In2RhMg (space group Cmcm), (001) facet, thickness t = 12.6 Å by DFT (LDA) => DOS near E_F (about ±0.2 eV) 0.545 states/eV per atom
Ir3Si, (101) film, ~11 Å thick, outermost Ir replaced by Pt by OFR2 (remark: doubtful: the average over energy may be far from the value at the Fermi level itself, and can even change the other way) => DOS near E_F (about ±0.2 eV) 0.801 states/eV per atom
Ru (space group Fm-3m), (110) surface, 12.0 Å film by DFT-r2SCAN => DOS near E_F (about ±0.2 eV) 1.107 states/eV per atom
CrB-type manganese monoboride, (001) facet, thickness t = 17.6 Å by DFT-HSE06 => DOS near E_F (about ±0.2 eV) 0.227 states/eV per atom, near-E_F spin polarization -6.39 %, largest on-site spin moment 3.494 Bohr magnetons
RhAl8 (space group I4/mmm) by r2SCAN+SOC => DOS near E_F (about ±0.2 eV) 0.451 states/eV per atom
Ag2LaLiP2, (10-10) film, slab thickness of about 15 Å, indexed in the ordered cell, Ag atoms nearest the surface replaced with In by AM05 => DOS near E_F (about ±0.2 eV) 0.219 states/eV per atom
CaAu2Zn5 (space group Immm), (010) surface, 11.1 Å film by r2SCAN+SOC => DOS near E_F (about ±0.2 eV) 0.372 states/eV per atom
Ir2SrSi2 (space group I4/mmm), (100) facet, thickness t = 4.1 Å by DFT-PBEsol => DOS near E_F (about ±0.2 eV) 0.646 states/eV per atom
Cu2NiSc3 (space group Cmmm) by r2SCAN+rVV10 => DOS near E_F (about ±0.2 eV) 0.649 states/eV per atom
PdPt2Si4 (space group R-3m), (10-11) facet, thickness t = 9.9 Å by DFT-PBEsol => DOS near E_F (about ±0.2 eV) 0.458 states/eV per atom
AuCu5 (space group Cmmm), (100) surface, 9.2 Å film by DFT-PBEsol (remark: doubtful: the k-mesh, or the interpolation on it, may be too coarse) => DOS near E_F (about ±0.2 eV) 0.423 states/eV per atom
AlCo2Zr2 (space group Immm), (100) facet, thickness t = 4.0 Å by DFT (LDA) (remark: doubtful) => DOS near E_F (about ±0.2 eV) 0.744 states/eV per atom
Sc4PtCu2Al (space group R-3m), (11-20) surface, 11.5 Å film by DFT (LDA) => DOS near E_F (about ±0.2 eV) 0.842 states/eV per atom
SnCuAg2Se4 (space group I-42m), (100) facet, thickness t = 8.5 Å by BEEF-vdW => DOS near E_F (about ±0.2 eV) 0.496 states/eV per atom
Pt3Al2 (space group P63/mmc), (0001) surface, 19.4 Å film by DFT-HSE06 => DOS near E_F (about ±0.2 eV) 0.224 states/eV per atom
Ni2La2Ca (space group Cmmm) by HISS => DOS near E_F (about ±0.2 eV) 0.691 states/eV per atom
CoFe3Mn (space group Imm2), (110) facet, thickness t = 6.0 Å by DFT-PBEsol (remark: doubtful) => DOS near E_F (about ±0.2 eV) 1.331 states/eV per atom, near-E_F spin polarization -9.31 %, largest on-site spin moment 2.448 Bohr magnetons
Rb2NbCl6 (space group Fm-3m), (111) surface, 5.7 Å film by DFT-r2SCAN => DOS near E_F (about ±0.2 eV) 1.321 states/eV per atom
In4AuPd (space group P4/mmm), (101) facet, thickness t = 11.1 Å by DFT-HSE06 => DOS near E_F (about ±0.2 eV) 0.405 states/eV per atom
BiIn2IrO8 (space group Cmmm), (010) facet, thickness t = 10.4 Å by mBEEF (remark: not the ground state) => DOS near E_F (about ±0.2 eV) 0.125 states/eV per atom, near-E_F spin polarization 18.78 %, largest on-site spin moment 1.064 Bohr magnetons
NiIr2La2 (space group Immm), (100) facet, thickness t = 6.4 Å by DFT-PBEsol => DOS near E_F (about ±0.2 eV) 1.064 states/eV per atom
AgPd2V (space group P4/mmm), (110) facet, thickness t = 9.8 Å by DFT-PBEsol => DOS near E_F (about ±0.2 eV) 0.834 states/eV per atom
rhenium(VI) oxide (ReO3) (space group P6/mmm), (10-10) facet, thickness t = 15.4 Å by DFT-PBEsol => DOS near E_F (about ±0.2 eV) 0.241 states/eV per atom
Au2NiSc3 (space group P-3m1), (10-10) facet, thickness t = 12.1 Å by DFT-r2SCAN => DOS near E_F (about ±0.2 eV) 0.700 states/eV per atom